Computed values

compound, space group, system, lab value, theory, remark, result
MnFeNi₂, No. 119, "(100) slab, film 3.6 angstroms in thickness", -, LDA, -, electron work function 3.73 eV
hcp Zn, P63/mmc, "(10-10) surface, 9.1 Å film", Zn (P63/mmc): work function = 4.3 eV (value at 0 K), LDA, -, electron work function 4.57 eV
kesterite Cu₂ZnSnS₄, -, "In dopant on a Zn site (In_Zn), substituted fraction x = 1/4", -, vdW-DF2, doubtful: it includes the strain energy of another functional's geometry, substitution energy E_sub 1.12 eV
AgCu₂Al₃, No. 10, "(110) slab, film 7.1 angstroms in thickness", -, r²SCAN, -, DOS within ~0.2 eV of E_F 0.249 states/eV per atom
rutile GeO₂, -, "(100) slab, film 11.1 angstroms in thickness", -, r²SCAN, -, ionization potential (IP) 8.80 eV
L21 Co₂FeAl, -, "neutral Co-on-Al antisite (Co_Al), 32-atom supercell, referenced to the pure elements", -, GGA-PBEsol, -, defect formation enthalpy ΔH_f 1.80 eV
CdI₂, No. 160, "two-dimensional crystal, 1 layer thick", -, PBE+D3(BJ), -, ionization potential (IP) 6.28 eV
MgCdHgTe₃, No. 156, "Ga dopant on a Mg site (Ga_Mg), substituted fraction x = 1/4", -, PBEsol+D3(BJ), "doubtful: the moment doesn't fit the electron count, so bands are partly filled on this k-mesh", calculated HOMO-LUMO gap 0.000 eV
Ta₂O₅, No. 65, "(010) slab, film 19.5 angstroms in thickness", Ta2O5 (phase not stated): electron affinity = 3.3 eV, GGA-PBEsol, -, E_vac − E_CBM 4.70 eV
LaRhSi₃, No. 107, -, "a = 4.269, c = 9.829 Å (BaNiSn3 type, powder x-ray diffraction)", GGA-PBEsol, -, a-axis length 4.248 Å; cell parameter along the c axis 9.807 Å; density ρ 6.119 g/cc; nearest-neighbor distance averaged over all atoms 2.525 Å; shortest interatomic distance d_min 2.374 Å
NaLi₆Sc, No. 166, "(101̄0) slab, film 5.8 angstroms in thickness", -, RPBE, -, DOS within ~0.2 eV of E_F 0.863 states/eV per atom
HfZrO4, P21/c, "(010) surface, 7.3 Å film", -, SevenNet-0+D3(BJ) (machine-learned potential), -, specific surface energy 1.50 J m⁻²
TiNiSi, No. 216, "(110) slab, film 5.9 angstroms in thickness", -, GGA-PBEsol, -, nearest-neighbor distance averaged over all atoms 2.316 Å; film thickness (nucleus to nucleus) 3.900 Å; shortest interatomic distance d_min 2.295 Å
TiO₂, -, "thin film exposing the (100) face, thickness ~9 Å, Se replacing the outermost O atoms", -, GGA-PBE, -, nearest-neighbor distance averaged over all atoms 2.013 Å; geometric thickness (center to center of the outermost atoms) 10.42 Å; separation between a replacement atom and the closest atom in the rest of the thin film 2.511 Å
MgZn2Cd3O6, Cm, -, -, HSE, doubtful: it includes the strain energy of another functional's geometry, enthalpy of mixing ΔH_mix from the Cm end members MgZn₅O₆ and MgCd₅O₆ 17.09 meV per atom
CoPdSi2, P21, "(100) surface, 9.3 Å film", -, r²SCAN, doubtful: it includes the strain energy of another functional's geometry, specific surface energy 0.97 J m⁻²
ordered Mg₀.₅Zn₀.₅Cl₂, No. 10, -, -, PBE+D3(BJ), -, a-axis length 5.818 Å; b lattice parameter 3.584 Å; cell parameter along the c axis 6.203 Å; density ρ 2.971 g/cc; nearest-neighbor distance averaged over all atoms 2.479 Å; interaxial angle β in the conventional cell 90.11 degrees
CsCl-type TiRu, -, "neutral Ti-on-Ru antisite (Ti_Ru), 32-atom cell, Ru-rich growth conditions", -, r²SCAN, -, defect formation enthalpy ΔH_f 3.92 eV
ordered Sc₀.₅In₀.₅N, No. 123, -, -, r²SCAN, -, bulk modulus B 199 GPa
TiPdSi₂, No. 31, "neutral Pd-on-Ti antisite (Pd_Ti), 32-atom supercell, referenced to the pure elements", -, GGA-PBE, doubtful: it includes the strain energy of another functional's geometry, defect formation enthalpy ΔH_f 1.31 eV
MoVTe₄, No. 187, "neutral vanadium vacancy defect (Va_V), 24 atoms per supercell", -, LDA, -, DOS within ~0.4 eV of E_F 0.442 states/eV per atom; total magnetic moment per cell 0.000 μ_B; highest spin moment of any atom 0.000 μ_B
GeSi₂O₆, No. 5, "In dopant on a Si site (In_Si), substituted fraction x = 1/8", -, GGA-PBE, -, total magnetic moment per cell 1 μ_B; highest spin moment of any atom 0.149 μ_B
BiSbTe₃, No. 160, -, -, PET-MAD-S 1.6 (machine-learned potential), doubtful: it includes the strain energy of another functional's geometry, formation energy -0.19 eV per atom
alpha-Al2O3, R-3c, "(0001) surface, 8.7 Å film", Al2O3 (amorphous): electron affinity = 3 eV, r2SCAN+D4, -, E_vac − E_CBM 1.33 eV
ScGaN2, R-3m, "(11-20) surface, 4.6 Å film", -, GGA-PBE, -, ionization potential (IP) 3.79 eV
Hf3ZrN4Cl4, Cm, "sheet, 1 layer", -, PBE+D3(BJ), -, formation energy -1.95 eV per atom
TaSe₂, No. 194, -, -, r²SCAN, -, DOS within ~0.2 eV of E_F 0.771 states/eV per atom
Li₄TaBiNbVO₁₂, No. 146, -, -, GGA-PBEsol, -, effective mass of electrons 1.72 m_e
ZrTiN2, P4/mmm, "(110) surface, 8.8 Å film", -, LDA, -, electron work function 2.63 eV
GaAlNAs, No. 6, -, -, GGA-PBEsol, -, a-axis length 5.796 Å; b lattice parameter 3.556 Å; cell parameter along the c axis 6.192 Å; interaxial angle β in the conventional cell 90.65 degrees
LaBC, No. 107, "Ca dopant on a La site (Ca_La), substituted fraction x = 1/8", -, BLYP, -, DOS within ~0.4 eV of E_F 0.410 states/eV per atom
WVS₂Te₂, No. 156, "Br dopant on a Te site (Br_Te) (next to 3 W), dopant: Br, 25%", -, LDA, -, DOS within ~0.4 eV of E_F 0.611 states/eV per atom; spin polarisation near the Fermi level -10.75 %; total magnetic moment per cell 1.212 μ_B; highest spin moment of any atom 0.522 μ_B